Simulation summary

rev-vdW-DF2 predicts that the band of the antisymmetric C-H stretch of CH3 bonded to Si (2 modes per cell) at the reacting site after the step SiH3CH3(g) → SiH2CH3* + H* (at neighbouring atoms of two dimers in one row (bare Ge and bare Ge)) on bare Si(001)-2×1 (2.4 nm² cell) (remark: not checked against measurements; the product may have lower forms) has an infrared intensity (per cell, field normal to the surface) of 0.9 km/mol.